First-principles data

bare Co(0001) surface, C atom (bonded to H, 2 C and Ru, and to Co of the surface) of intact adsorbed RuCp2, surface coverage 1.19 nm⁻² by RPBE ΔSCF on r2SCAN+rVV10 geometries (remark: its lab check passed, but had no case like this; partly dissociated, with a bond stretched by over 18%; at best metastable, as a reacted form is lower) → C 1s BE (vs. EF, one-point calibration to experiment) 284.21 eV
TaN(100) (cubic, clean, distorted), C atom (bonded to H and 2 C; C-C 1.40 to 1.46 Å) of intact adsorbed Pt(MeCp)Me3, surface coverage 0.65 nm⁻² by r2SCAN ΔSCF on r2SCAN+rVV10 geometries (remark: its lab check passed, but had no case like this; the thin slab distorts; the surface is metastable, as it has a lower form; partly dissociated, with a bond stretched by over 18%; the slab is probably too thin, so it may be 0.4 eV off) → C 1s BE (vs. EF, one-point calibration to experiment) 284.60 eV
α-cristobalite SiO2(101) with 4.9 OCH3 per nm², surface C atom (bonded to 3 H, and to S of the adsorbate; 0.8 Å above the adsorbate-free surface's top heavy atom) beside reacted EtSH (split into C3H8S (with CH3 from the slab, with no bond to the surface) and H (on O)), coverage 0.61 per nm² by r2SCAN ΔSCF on r2SCAN+rVV10 geometries (remark: its lab check passed, but had no case like this; other products may be lower) → C 1s core ionization energy (relative to the vacuum level of the surface with no adsorbate, calibrated using one experimental peak) 290.17 eV
hydroxylated monoclinic HfO2(-111) surface (2.3 terminal OH/nm², 2.3 bridging OH/nm²), C atom (bonded to 3 H and Hf) of intact adsorbed HfCp2Me2, surface coverage 0.76 nm⁻² by HSE06 ΔSCF on r2SCAN+rVV10 geometries (remark: its lab check passed, but had no case like this) → C 1s core ionization energy (relative to the vacuum level of the surface with no adsorbate, calibrated using one experimental peak) 288.32 eV
amorphous Al2O3 surface with F at an areal density of 7.2 atoms/nm², C atom (bonded to 2 H, C and Ga, and to Al of the surface) of intact adsorbed GaEt3, surface coverage 0.90 nm⁻² by r2SCAN ΔSCF on r2SCAN+rVV10 geometries (remark: its lab check passed, but had no case like this; one small patch, and a learned potential made the glass; the surface is metastable, as it has a lower form; a bond of the surface opens) → C 1s core ionization energy (relative to the vacuum level of the surface with no adsorbate, calibrated using one experimental peak) 290.62 eV
bare Ir(111) surface, C atom (in C5H5Mg; bonded to H, 2 C and Mg; one of 5 alike) of reacted MgCp2 (split into C5H5Mg (on Ir) and C5H5 (on Ir)), surface coverage 0.98 nm⁻² by PBEsol ΔSCF on r2SCAN+rVV10 geometries (remark: its lab check passed, but had no case like this; other products may be lower; a charge-transfer final state, so the main line may lie higher) → C 1s BE (vs. EF, one-point calibration to experiment) 284.12 eV
bare Cu(111) surface, C atom (in C4H10AlO; bonded to 3 H and C; one of 2 alike) of the adsorbed product of the step AlMe2(OiPr) → AlMe(OiPr)* + Me*, surface coverage 1.14 nm⁻² by RPBE ΔSCF on r2SCAN+rVV10 geometries (remark: its lab check passed, but had no case like this; the product may have lower forms) → C 1s BE (vs. EF, one-point calibration to experiment) 284.70 eV
Ge(100)(2×1) with 0.5 ML OH and 0.5 ML H paired on each dimer, with OH confined to one side of the row, C atom (in C4H10AlO; bonded to 3 H and C; one of 2 alike) of the adsorbed product of the step O-H* + AlMe2(OiPr) → O-AlMe(OiPr)* + CH4, surface coverage 0.78 nm⁻² by r2SCAN ΔSCF on r2SCAN+rVV10 geometries (remark: its lab check passed, but had no case like this; the product may have lower forms) → C 1s core ionization energy (relative to the vacuum level of the surface with no adsorbate, calibrated using one experimental peak) 289.14 eV
bare Al(111) surface, C atom (in C5H5; bonded to H and 2 C; one of 4 alike) of the adsorbed product of the step RuCp2 → Ru(C5H5)* + C5H5*, surface coverage 0.91 nm⁻² by r2SCAN ΔSCF on r2SCAN+rVV10 geometries (remark: its lab check passed, but had no case like this; the product may have lower forms) → C 1s BE (vs. EF, one-point calibration to experiment) 284.18 eV
monoclinic ZrO2(001) hydroxylated to 7.5 bridged OH groups/nm², C atom (in C3H9Si; bonded to 3 H and Si; one of 3 alike) of reacted SiMe3Cl (split into C3H9Si (on O) and Cl (on Zr)), surface coverage 0.93 nm⁻² by r2SCAN ΔSCF on r2SCAN+rVV10 geometries (remark: its lab check passed, but had no case like this; other products may be lower) → C 1s core ionization energy (relative to the vacuum level of the surface with no adsorbate, calibrated using one experimental peak) 288.77 eV
bare (0001)-oriented β-Si3N4 surface, C atom (in C5HF6O2; bonded to 3 F and C; one of 2 alike) of reacted hexafluoroacetylacetone (enol) (split into C5HF6O2 (on N and Si) and H (on N)), surface coverage 0.67 nm⁻² by r2SCAN ΔSCF on r2SCAN+rVV10 geometries (remark: its lab check passed, but had no case like this; the surface is metastable, as it has a lower form; other products may be lower) → C 1s core ionization energy (relative to the vacuum level of the surface with no adsorbate, calibrated using one experimental peak) 297.15 eV
clean Cu2O(111) slab, C atom (bonded to 2 O and C) of intact adsorbed acetic acid, surface coverage 0.81 nm⁻² by PBEsol ΔSCF on r2SCAN+rVV10 geometries (remark: its lab check passed, but had no case like this; another termination may be more stable; the surface is metastable, as it has a lower form; includes a rearrangement of the slab; less sure, as electrons probably drifted into a level that the hole pulls down) → C 1s core ionization energy (relative to the vacuum level of the surface with no adsorbate, calibrated using one experimental peak) 293.33 eV